DFT results

Crystal & Space group & Case & Functional & Result \\
\hline
Al2GaSb3 & #119 & - & GGA-PBEsol & hole conductivity effective mass (directional harmonic mean) 0.120 m_0 \\
Au2In & P63/mmc & - & GGA-PBEsol & crystal density 15.10 g/cm^3; mean distance to the closest neighbouring atom 2.783 Å; a-axis lattice constant 4.766 Å; cell parameter along the c axis 5.690 Å; mean first-shell distance at the Au site 3.016 Å \\
ZrNbCN & #123 & -1.5% uniaxial strain along [100] & GGA-PBEsol & electronic density of states at the Fermi level N(EF) 0.351 states/eV per atom; Fermi-surface average of vF 7.874 10⁵ m/s; energy difference ΔE with respect to the unstrained lattice 3.616 meV per atom; longitudinal stress in uniaxial tension (+) or compression (−) -6.703 GPa \\
KHg2 & Imma & +2.4% uniaxial strain along [100] & PET-MAD-S 1.6 (machine-learned potential) & energy difference ΔE with respect to the unstrained lattice 1.096 meV per atom; longitudinal stress in uniaxial tension (+) or compression (−) 0.485 GPa \\